DFT results

Al1 K1 S2 in P-43m, cubic | r²SCAN | formation enthalpy -1.37 eV per atom
Cu1 I2 O2 Rb4 in Fmmm, orthorhombic | r2SCAN+rVV10 | formation enthalpy -1.38 eV per atom
Ca1 Fe2 Se4 in C2/c, monoclinic | r²SCAN | formation enthalpy -0.84 eV per atom
Ba1 Ga1 Mg1 in Pnma, orthorhombic | PBE | formation enthalpy -0.29 eV per atom
Ag1 Cr1 O6 Te1 in P312, trigonal | PBE | formation enthalpy -1.03 eV per atom
I1 In1 in P4/nmm, tetragonal | r2SCAN+rVV10 | formation enthalpy -0.46 eV per atom; vs measured: I1 In1 (Cmcm): formation enthalpy = -116.3 kJ/mol (298 K)
As1 Li1 Mn1 in P4/nmm, tetragonal | r2SCAN+rVV10 | formation enthalpy -0.70 eV per atom
P2 S8 in C2/c, monoclinic | r2SCAN+D4 | formation enthalpy -0.07 eV per atom